First-principles data

compound; symmetry; theory; result; experiment
BaHfN2; P4/nmm; DFT-r2SCAN; "theoretical density 7.97 g/cm³; formation energy with respect to competing phases -115 meV per atom; cohesive energy Ec 6.07 eV per atom"; -
NaCaPO4; No. 62; DFT-r2SCAN; "theoretical density 2.85 g/cm³; formation energy with respect to competing phases -34 meV per atom; cohesive energy Ec 5.43 eV per atom"; NaCaPO4 (buchwaldite): density = 3.21 g/cm³
KNi2TiO3(AsO4); R-3; r2SCAN+U+rVV10; "theoretical density 4.26 g/cm³; formation energy with respect to competing phases 5 meV per atom"; -
AlSb; No. 136; DFT-r2SCAN; "theoretical density 3.99 g/cm³; formation energy with respect to competing phases 77 meV per atom; cohesive energy Ec 3.26 eV per atom"; "AlSb (cubic, F-43m): density = 4.26 g/cm³ (298 K); AlSb (zincblende, F-43m): cohesive energy = 3.3 eV per atom"
LiIrIn2; Fm-3m; DFT-PBEsol; "theoretical density 10.64 g/cm³; formation energy with respect to competing phases -28 meV per atom; total density of states (TDOS) at EF 0.37 per eV per atom"; -
Ag2Ni2Mo3O12; P212121; r2SCAN+U; "theoretical density 5.22 g/cm³; formation energy with respect to competing phases -2 meV per atom"; -
GdSn2NbV8O28; No. 2; DFT-r2SCAN; "theoretical density 3.35 g/cm³; formation energy with respect to competing phases 10 meV per atom; cohesive energy Ec 5.88 eV per atom"; -
BaPdSnS4; I4/mcm; DFT-r2SCAN; "theoretical density 4.17 g/cm³; formation energy with respect to competing phases 56 meV per atom; cohesive energy Ec 4.06 eV per atom"; -
Mg5TeSe3S; No. 166; DFT-r2SCAN; "theoretical density 4.10 g/cm³; formation energy with respect to competing phases 55 meV per atom; cohesive energy Ec 3.51 eV per atom"; -
ScHf6TiN10; Cm; DFT-r2SCAN; "theoretical density 10.29 g/cm³; formation energy with respect to competing phases 36 meV per atom; cohesive energy Ec 7.15 eV per atom; total density of states (TDOS) at EF 0.06 per eV per atom"; -
TiAuHg2; No. 129; DFT-r2SCAN; "theoretical density 13.18 g/cm³; formation energy with respect to competing phases 97 meV per atom; cohesive energy Ec 2.40 eV per atom; total density of states (TDOS) at EF 0.36 per eV per atom"; -
Li3MgBeAl7Sb4Te8; No. 1; r2SCAN+rVV10; "theoretical density 4.17 g/cm³; formation energy with respect to competing phases 27 meV per atom"; -